DFT results

HSE06 hybrid DFT gives Ir on Si's site in 4H-SiC (P63mc) (4H polytype, charge -1, spin 1, on the hexagonal site of Si, about Cs symmetry, nucleus: Si with 4 C at 1.85 to 1.90 Å, 3.08 Å from the atom with the most spin, mean of 2 alike) (remark: the ground state is unsure; the isotropic part lacks core polarization) a ²⁹Si isotropic hyperfine coupling constant of -10.6 MHz and an anisotropic HF interaction constant b for ²⁹Si (defined by A∥ = a + 2b) of -0.48 MHz. PBEsol on HSE06 geometries predicts that a substitutional Os impurity at the Si site (Os_Si) in β-silicon nitride (charge -1, spin 1/2, about Cs symmetry, nucleus: Si with 4 N at 1.67 to 1.73 Å, 3.15 Å from the atom with the most spin) (remark: the isotropic part lacks core polarization) has a ²⁹Si isotropic hyperfine coupling constant of -14.1 MHz and an anisotropic HF interaction constant b for ²⁹Si (defined by A∥ = a + 2b) of -1.47 MHz. PBEsol on HSE06 geometries predicts that the Al-Au pair (Al_Si–Au_Si) in diamond cubic silicon (charge 0, spin 1, about C3v symmetry, nucleus: Si with 4 Si at 2.34 to 2.36 Å, 3.91 Å from the atom with the most spin, mean of 6 alike) (remark: the ground state is unsure; the isotropic part lacks core polarization) has a ²⁹Si isotropic hyperfine coupling constant of -3.53 MHz and an anisotropic HF interaction constant b for ²⁹Si (defined by A∥ = a + 2b) of -1.72 MHz. HSE06 hybrid DFT predicts that the C-S pair (C_O–S_O) in alpha-quartz silica (No. 154) (charge +1, spin 1/2, about C1 symmetry, nucleus: Si with 3 O at 1.58 to 1.60 Å and 1 S at 2.27 Å, 3.61 Å from the atom with the most spin) (remark: the isotropic part lacks core polarization) has a ²⁹Si isotropic hyperfine coupling constant of -73.2 MHz and an anisotropic HF interaction constant b for ²⁹Si (defined by A∥ = a + 2b) of -5.81 MHz.